First-principles data

* Sr2AgMg (space group P21/m): HSE06 enthalpy of formation -0.14 eV/atom
* Ta₄TiV₃Fe₄ (space group P2/m): HSE06 enthalpy of formation 0.22 eV/atom